- KYZnBr6 (P-31c): r2SCAN+rVV10 shifted to the HSE06 gap lowest photon energy with direct absorption coefficient α_dir ≥ 1 μm⁻¹ 4.80 eV, calculated absorption onset relative to the band gap 0.03 eV, lowest photon energy with direct absorption coefficient α_dir ≥ 10 μm⁻¹ 5.08 eV, direct optical absorption coefficient α at λ = 589 nm 0.00 per μm, ideal solar cell efficiency for a 0.5 μm thick absorber with direct absorption only 0.0 %
- C7H5CaNO5 (P2_1/c, monoclinic): r2SCAN+rVV10 shifted to the HSE06 gap lowest photon energy with direct absorption coefficient α_dir ≥ 1 μm⁻¹ 5.15 eV, calculated absorption onset relative to the band gap 0.02 eV, lowest photon energy with direct absorption coefficient α_dir ≥ 10 μm⁻¹ 5.24 eV, direct optical absorption coefficient α at λ = 589 nm 0.00 per μm, ideal solar cell efficiency for a 0.5 μm thick absorber with direct absorption only 0.0 %
- ordered Cs0.5K0.5I0.5Br0.5 (R3m, rhombohedral): r2SCAN+rVV10 shifted to the HSE06 gap lowest photon energy with direct absorption coefficient α_dir ≥ 1 μm⁻¹ 4.96 eV, calculated absorption onset relative to the band gap 0.06 eV, lowest photon energy with direct absorption coefficient α_dir ≥ 10 μm⁻¹ 5.75 eV, direct optical absorption coefficient α at λ = 589 nm 0.00 per μm, ideal solar cell efficiency for a 0.5 μm thick absorber with direct absorption only 0.0 %
- SrCrTeO6 (P-31c, trigonal): r2SCAN shifted to the HSE06 gap lowest photon energy with direct absorption coefficient α_dir ≥ 1 μm⁻¹ 2.94 eV, calculated absorption onset relative to the band gap 0.04 eV, lowest photon energy with direct absorption coefficient α_dir ≥ 10 μm⁻¹ 3.02 eV, direct optical absorption coefficient α at λ = 589 nm 0.00 per μm, ideal solar cell efficiency for a 0.5 μm thick absorber with direct absorption only 3.4 %
- PbAl2Sb2O7 (R32): r2SCAN shifted to the HSE06 gap lowest photon energy with direct absorption coefficient α_dir ≥ 1 μm⁻¹ 4.62 eV, calculated absorption onset relative to the band gap 0.81 eV, lowest photon energy with direct absorption coefficient α_dir ≥ 10 μm⁻¹ 4.62 eV, direct optical absorption coefficient α at λ = 589 nm 0.00 per μm, ideal solar cell efficiency for a 0.5 μm thick absorber with direct absorption only 0.0 %
- CuP2O6 (C2/c): r2SCAN shifted to the HSE06 gap lowest photon energy with direct absorption coefficient α_dir ≥ 1 μm⁻¹ 4.77 eV, calculated absorption onset relative to the band gap 0.02 eV, lowest photon energy with direct absorption coefficient α_dir ≥ 10 μm⁻¹ 5.28 eV, direct optical absorption coefficient α at λ = 589 nm 0.00 per μm, ideal solar cell efficiency for a 0.5 μm thick absorber with direct absorption only 0.0 %
- LiBi3O4Br2 (Amm2, orthorhombic): r2SCAN shifted to the HSE06 gap+SOC lowest photon energy with direct absorption coefficient α_dir ≥ 1 μm⁻¹ 3.52 eV, calculated absorption onset relative to the band gap 0.72 eV, lowest photon energy with direct absorption coefficient α_dir ≥ 10 μm⁻¹ 3.77 eV, direct optical absorption coefficient α at λ = 589 nm 0.00 per μm, ideal solar cell efficiency for a 0.5 μm thick absorber with direct absorption only 1.0 %
- BaSr2MnSe4 (Cmcm, orthorhombic): r2SCAN+rVV10 shifted to the HSE06 gap lowest photon energy with direct absorption coefficient α_dir ≥ 1 μm⁻¹ 3.19 eV, calculated absorption onset relative to the band gap 0.58 eV, lowest photon energy with direct absorption coefficient α_dir ≥ 10 μm⁻¹ 3.59 eV, direct optical absorption coefficient α at λ = 589 nm 0.00 per μm, ideal solar cell efficiency for a 0.5 μm thick absorber with direct absorption only 2.6 %
- RaFeIO6 (P312, trigonal): r2SCAN shifted to the HSE06 gap lowest photon energy with direct absorption coefficient α_dir ≥ 1 μm⁻¹ 3.41 eV, calculated absorption onset relative to the band gap 0.17 eV, lowest photon energy with direct absorption coefficient α_dir ≥ 10 μm⁻¹ 5.00 eV, direct optical absorption coefficient α at λ = 589 nm 0.00 per μm, ideal solar cell efficiency for a 0.5 μm thick absorber with direct absorption only 1.2 %
- SrCrF5 (C2/c, monoclinic): r2SCAN+U shifted to the HSE06 gap lowest photon energy with direct absorption coefficient α_dir ≥ 1 μm⁻¹ 6.86 eV, calculated absorption onset relative to the band gap 1.79 eV, lowest photon energy with direct absorption coefficient α_dir ≥ 10 μm⁻¹ 8.45 eV, direct optical absorption coefficient α at λ = 589 nm 0.00 per μm, ideal solar cell efficiency for a 0.5 μm thick absorber with direct absorption only 0.0 %
- C8H5BrN4 (P2_1/c, monoclinic): r2SCAN+rVV10 shifted to the HSE06 gap lowest photon energy with direct absorption coefficient α_dir ≥ 1 μm⁻¹ 4.12 eV, calculated absorption onset relative to the band gap 0.15 eV, lowest photon energy with direct absorption coefficient α_dir ≥ 10 μm⁻¹ 4.26 eV, direct optical absorption coefficient α at λ = 589 nm 0.00 per μm, ideal solar cell efficiency for a 0.5 μm thick absorber with direct absorption only 0.0 %
- Sr(OH)Br·4H2O (P-1): r2SCAN+rVV10 shifted to the HSE06 gap lowest photon energy with direct absorption coefficient α_dir ≥ 1 μm⁻¹ 5.59 eV, calculated absorption onset relative to the band gap 0.07 eV, lowest photon energy with direct absorption coefficient α_dir ≥ 10 μm⁻¹ 6.40 eV, direct optical absorption coefficient α at λ = 589 nm 0.00 per μm, ideal solar cell efficiency for a 0.5 μm thick absorber with direct absorption only 0.0 %